DFT results

With OFR2, we obtain for orthorhombic YCoC2 in Amm2 a mean atomic volume of 12 Å³ per atom.
With rev-vdW-DF2, we obtain for Mo2WAl in Fm-3m a mean atomic volume of 15 Å³ per atom.
With rSCAN, we obtain for K2TeI4 in I4/mmm a mean atomic volume of 45 Å³ per atom.
With r2SCAN meta-GGA, we obtain for rhombohedral ZnLa2SiO6 in R-3 a mean atomic volume of 11 Å³ per atom.
With rVV10, we obtain for trigonal InGaSTe in P-3m1 (-0.5% (0001) biaxial strain) a mean atomic volume of 29 Å³ per atom.
With r2SCAN meta-GGA, we obtain for orthorhombic ZrAuZn in Amm2 a mean atomic volume of 18 Å³ per atom.
With vdW-DF, we obtain for monoclinic Cs3KAu2P2 in Pm a mean atomic volume of 36 Å³ per atom.
Calculations on monoclinic Ga3Te2 in C2/m with DFT (PBEsol) yield a mean atomic volume of 24 Å³ per atom.